1. IrCo14Ni [P4/mmm], Ga substituting for Co (site 5 of 5), 1 in 28: r2SCAN+rVV10 (remark: doubtful: it includes the strain energy of another functional's geometry) energy of substitution -0.29 eV
2. Ag3Bi2CsRb2 [#166], Zn at the Ag position, substitution level 1/12: r2SCAN+D3(BJ)-ATM (remark: doubtful) energy of substitution 0.76 eV
3. Pb5HgTe6 [C2/m], S substituting for Te (site 1 of 2), 1 in 24: PET-MAD-S 1.6 (machine-learned potential) energy of substitution -0.17 eV
4. As5Nb4Rh5 [#82], Sb at the As position (8-fold site), substitution level 1/15: DFT (r2SCAN) energy of substitution 0.17 eV
5. CdSe4Zn3 [#8], B at the Zn position (site 1 of 3), substitution level 1/12: hybrid DFT (HSE06) (remark: doubtful: it includes the strain energy of another functional's geometry) energy of substitution 4.01 eV
6. Fe3Al [Fm-3m], Cr substituting for Al, 1 in 8: SevenNet-0 (machine-learned potential) energy of substitution 1.15 eV
7. Bi2Pt3Se2 [#199], Sn at the Pt position, substitution level 1/12: DFT (r2SCAN) energy of substitution 1.43 eV
8. PtTe [#166], Re at the Pt position, substitution level 1/14: hybrid DFT (HSE06) (remark: doubtful: it includes the strain energy of another functional's geometry) energy of substitution 2.52 eV
9. Cu2O7Sr3 [#139], Ba at the Sr position (9-fold site), substitution level 1/12: r2SCAN+D3(BJ)-ATM+SOC (remark: doubtful: it includes the strain energy of another functional's geometry) energy of substitution 0.46 eV
10. HfWTi2C4 [R-3m], P substituting for C (next to 3 Hf and 3 Ti), 1 in 16: r2SCAN-L (remark: doubtful: it includes the strain energy of another functional's geometry) energy of substitution 1.21 eV
11. Ga3SSe2 [#156], Bi at the S position (site 2 of 2), substitution level 1/6: SevenNet-0+D3(BJ) (machine-learned potential) energy of substitution 1.78 eV
12. A15 GeNb3 [#223], Li at the Nb position, substitution level 1/24: hybrid DFT (HSE06) energy of substitution 0.60 eV